{"compound": "GeO2", "space_group": "C2/m", "experiment": "GeO2 (phase not stated): formation enthalpy -539.2 kJ/mol", "method": "MACE-MPA-0 (machine-learned potential)", "E_form [eV atom⁻¹]": -1.76}